Simulation summary

- monoclinic Au-Ag-In compound Au3Ag2In2 (space group C2/m, No. 12): r2SCAN (remark: doubtful: it includes the strain energy of another functional's geometry) E_form -0.10 eV/atom
- Hg3ZnTe4 (space group R3m): PBEsol+D3 (remark: doubtful: it includes the strain energy of another functional's geometry) E_form -0.08 eV/atom
- orthorhombic Ti-Nb-Al-Pt compound Ti3NbAl6Pt6 (space group Pmm2, No. 25): PBEsol E_form -0.72 eV/atom
- tetragonal BeGeSb2 (space group I-42d, No. 122): r2SCAN E_form 0.00 eV/atom